Calculations on the (110) surface of In2SiO5 (space group Pnnm) with r²SCAN yield a surface energy of 0.80 J m-2.
Calculations on Han purple (BaCuSi2O6) (space group I4/mmm) with r²SCAN yield a net magnetization of 0.00 μ_B/atom.
Calculations on AgIn2AsTe2 (space group I-4m2) with PBE0 yield an average volume per atom of 32.1 Å3/atom.
With HSE, we obtain for the magnesium indium sulfide Mg3In2S6 (space group R3) a net magnetization of 0.00 μ_B/atom.
With r²SCAN+rVV10, we obtain for double perovskite Ba2ZnMoO6 an E_f of -2.67 eV atom⁻¹.
Calculations on a (101) slab of cobalt nickel silicide CoNiSi4 (space group P4/mmm) (ISPIN = 1) with r²SCAN yield a surface energy of 1.48 J m-2.
Calculations on the hafnium boride Hf5B6 (space group Cmmm) with Eliashberg theory (on r²SCAN's linear response, with PBEsol's spin-orbit correction) yield a γ (r2SCAN, with SOC correction if any) of 9.47 mJ/(mol K²), an anisotropic Eliashberg Tc (r2SCAN, with any spin-orbit correction) of 0.0 K, a total EPC strength of 0.29, a superconducting transition temperature from isotropic Eliashberg theory of 0.0 K, an electron–phonon coupling constant times mean square phonon energy (r2SCAN, including any spin–orbit correction) of 480 meV² and a logarithmic moment ω_log of the Eliashberg spectral function at the r2SCAN level, after any spin-orbit correction of 27.4 meV.
With HSE, we obtain for ZnHPO4·H2O (space group P1) a computed minimum direct band gap of 6.79 eV.
Calculations on the zirconium titanium oxide ZrTi2O (space group Cmmm) with r²SCAN yield an unscreened plasma frequency ωp from the r²SCAN functional of 3.64 eV, a ρ(300 K) for 8 nm × 8 nm wire from r2SCAN of 31.8 uOhm cm, a phonon contribution to the resistivity at 77 K (Ziman formula, r2SCAN meta-GGA) of 2.59 uOhm cm, a r2SCAN Drude scattering time τ at 300 K of 13.2 fs, a r2SCAN phonon-limited TCR at 300 K of 0.403 % per K and a resistivity ratio of the least conductive to the most conductive direction at the r2SCAN level of 1.85.
With strained cells' stresses (r²SCAN+rVV10), we obtain for the zirconium tin selenide ZrSnSe4 (space group Imm2) a P-wave modulus (AMSET input) of 49 GPa.
Calculations on Be4Te3Se (space group P-4m2) (temperature: 300, mass of: Se, mass: 127.6) with Boltzmann equation in r²SCAN+rVV10, with Se's mass set to 127.6 yield a share of κ_lat due to interband phonon tunnelling at 300 K (r2SCAN, Boltzmann equation, mass substitution on one element) of 0.00 %, a relative weight of four-phonon processes in the scattering of heat-conducting phonons at 300 K after changing the mass of one atomic species (r2SCAN Boltzmann transport) of 6.0 %, a mean free path Λ50 at which the normalized cumulative κ_lat reaches 0.5 (r²SCAN BTE, one element's mass modified, T = 300 K) of 123.2 nm, a κL along a at 300 K (BTE, r2SCAN, one element's mass modified) of 50.92 W/m-K, a r2SCAN lattice thermal conductivity κ_lat in the b direction at 300 K from the Boltzmann transport equation with one element's mass altered of 50.92 W/m-K and a r²SCAN Boltzmann transport lattice thermal conductivity κ_lat along c at 300 K with an artificial mass for one element of 40.71 W/m-K.
Calculations on MgCu2 Laves phase with r²SCAN+rVV10 yield a plasma frequency along the a axis of 7.86 eV, an intraband plasma frequency for b-axis polarisation of 7.86 eV, an ωp (E ∥ c) of 7.86 eV and an ωp (maximum over directions) of 7.86 eV.